First-principles data

orthorhombic Mg3TeS2 in No. 36 / r2SCAN / maximum zone-centre phonon frequency ω_max of the modelled cell 340.2 cm-1 / energy relative to the composition-weighted average of MgTe and MgS in their P63mc forms 21.33 meV atom⁻¹